## ordered Ge0.1Si0.9 (Cm, #8), gallium at the silicon position (Ga(Si)) (site 1 of 5), 1 out of 27
r2SCAN results
remark: doubtful: it includes the strain energy of another functional's geometry
substitution energy: 0.6 eV

## A15 V3As
PBEsol results
theoretical band-gap energy: 0.0 eV
observed: band gap 0 eV (A15, a metal, no gap)